[DFT-r2SCAN] Mo2SeS3 (P3m1): one-dimensional root-mean-square displacement of sulfur at 0 K = 4.5 pm, one-dimensional root-mean-square displacement of sulfur at 300 K = 7.4 pm, one-dimensional root-mean-square displacement of selenium at 0 K = 3.6 pm, one-dimensional root-mean-square displacement of selenium at 300 K = 7.3 pm, one-dimensional root-mean-square displacement of molybdenum at 0 K = 3.1 pm, one-dimensional root-mean-square displacement of molybdenum at 300 K = 6.4 pm
[DFT-r2SCAN] Sn2CdBeP4 (I-4): one-dimensional root-mean-square displacement of tin at 0 K = 3.7 pm, one-dimensional root-mean-square displacement of tin at 300 K = 8.7 pm